First-principles data

wurtzite ZnO in P63mc, N on O's site next to a vacancy of Zn, charge 0, spin 1/2, about C1 symmetry, nucleus: Zn with 3 O at 1.96 to 2.02 Å and 1 N at 1.99 Å, 1.99 Å from the atom with the most spin by PBEsol on HSE06 geometries (remark: this charge is never the stable one; the sign means little, as η is near 1) => quadrupole coupling eQVzz/h of ⁶⁷Zn -16.1 MHz